Relaxed structures from a DFT study of an ordered monolayer of the thiol C4H10S (R-SH → RS* + H*, R = butyl, H* on a surface anion) on bare rutile GeO2(110)

They can include metastable forms, forms that only their symmetry keeps from distorting, and reference structures, such as a clean host or a free molecule. Many lattices were held, and may come from another functional. Learned potentials proposed many of the starting structures, and made any amorphous part.

A slab (4 C, 16 Ge, 10 H, 32 O and 1 S atoms), relaxed in rev-vdW-DF2 with the first 24 atoms held:
63
Lattice="4.6508 3.3609 0 -3.643 5.0413 0 0 0 36" pbc="T T F"
O 0.502 4.201 1
O 2.828 5.882 1
Ge -0.661 3.361 2.067
Ge 1.665 5.041 2.067
O 0.484 1.776 2.162
O 2.809 3.457 2.162
O -1.805 4.944 2.163
O 0.52 6.625 2.163
Ge 2.324 1.68 2.459
Ge 4.649 3.361 2.459
O 0.502 4.2 3.44
O 2.827 5.881 3.44
O 2.323 1.68 4.256
O 4.649 3.361 4.256
Ge 0.501 4.2 5.282
Ge 2.827 5.881 5.282
O 0.053 2.372 5.391
O 2.378 4.053 5.391
O -1.375 4.349 5.39
O 0.95 6.029 5.39
Ge 1.161 0.84 5.512
Ge 3.486 2.52 5.512
O 2.323 1.68 6.677
O 4.649 3.36 6.677
O 0.497 4.208 7.3
O 2.821 5.888 7.274
Ge -0.688 3.344 8.498
Ge 1.688 5.062 8.501
Ge 2.318 1.685 8.622
O 0.446 1.815 8.57
O 2.783 3.504 8.573
O -1.782 4.904 8.594
O 0.55 6.59 8.597
Ge 4.646 3.365 8.675
O 0.508 4.185 9.704
O -1.819 2.517 9.788
O 2.297 1.711 10.504
O -0.017 0.026 10.605
Ge 0.495 4.203 11.482
O 0.921 5.987 11.744
Ge 1.195 0.885 11.835
O 0.054 2.43 11.839
Ge 3.438 2.499 11.823
O 2.328 4.068 11.816
O -1.33 4.361 11.777
Ge 2.811 5.893 11.941
O -1.313 6.724 13.012
O 4.644 3.368 13.062
H -3.152 4.383 13.664
H 1.399 4.089 14.051
S -1.946 2.77 14.239
H 0.433 5.438 14.744
C 1.407 4.926 14.768
H 2.732 2.61 15.399
H 3.82 3.941 15.82
C 2.918 3.398 16.152
C 1.723 4.355 16.15
H 0.819 3.814 16.489
H 1.885 5.175 16.874
C 3.163 2.765 17.521
H 0.384 7.124 17.498
H 2.287 2.183 17.852
H 3.364 3.531 18.288

A slab (4 C, 16 Ge, 10 H, 32 O and 1 S atoms), relaxed in rev-vdW-DF2 with the first 24 atoms held:
63
Lattice="-5.9684 3.3609 0 -4.6508 -3.3609 0 0 0 36" pbc="T T F"
O -6.474 -0.84 1
O -4.149 0.84 1
Ge -5.311 0 2.067
Ge -2.986 1.681 2.067
O -4.167 -1.585 2.162
O -8.781 -0.097 2.163
O -1.841 0.096 2.162
O -6.456 1.584 2.163
Ge -2.327 -1.681 2.459
Ge -0.002 0 2.459
O -6.474 -0.841 3.44
O -4.149 0.84 3.44
O -2.328 -1.681 4.256
O -0.002 0 4.256
Ge -6.475 -0.841 5.282
Ge -4.149 0.84 5.282
O -4.598 -0.989 5.391
O -8.351 -0.693 5.39
O -2.272 0.692 5.391
O -6.026 0.988 5.39
Ge -3.49 -2.521 5.512
Ge -1.165 -0.841 5.512
O -2.328 -1.681 6.677
O -0.002 -0.001 6.677
O -6.478 -0.837 7.277
O -4.16 0.855 7.298
Ge -7.618 -1.657 8.502
Ge -5.341 -0.013 8.499
Ge -4.663 -3.349 8.632
O -4.195 -1.533 8.569
O -8.754 -0.128 8.598
O -1.882 0.139 8.569
O -6.436 1.547 8.598
Ge -2.332 -1.676 8.661
O -4.149 0.836 9.703
O -6.469 -0.848 9.792
O -4.688 -3.317 10.511
O -2.348 -1.652 10.594
Ge -4.172 0.866 11.479
Ge -3.545 -2.519 11.829
O -4.581 -0.906 11.845
Ge -1.151 -0.795 11.825
O -8.384 -0.715 11.753
O -5.991 1.007 11.791
O -2.361 0.7 11.851
Ge -6.483 -0.839 11.966
O -4.696 -3.311 12.993
O -8.292 1.671 13.077
H -7.791 0.986 13.654
H -4.003 1.532 14.044
S -6.58 -0.584 14.255
H -2.683 0.532 14.743
C -3.17 1.518 14.769
H -9.9 -0.206 15.318
H -8.543 0.64 16.072
C -3.749 1.839 16.147
C -9.218 -0.228 16.188
H -4.403 0.986 16.413
H -7.594 -1.499 16.904
H -4.616 -2.491 17.487
C -10.022 -0.078 17.478
H -6.099 2.461 17.586
H -9.37 -0.091 18.366
